DFT results

## cubic CsY3F10 (Fm-3m), (111) facet
band alignment in G0W0 (on r2SCAN's bands) results
G₀W₀ ionization energy (IE) of the lowest-energy facet: 11.27 eV
depth of the G0W0 conduction band minimum below the vacuum level at the most stable surface: -0.13 eV